Calculated properties

Within WC, orthorhombic CrWN2 [Pmm2] is found to have a DOS near EF (about ±0.2 eV) of 0.632 states/eV per atom and an average band velocity magnitude at EF of 3.320 10⁵ m/s.
Mg3Y3RhAgCu [P-6] was studied in r2SCAN (remark: doubtful), where its DOS near EF (about ±0.2 eV) equals 0.784 states/eV per atom.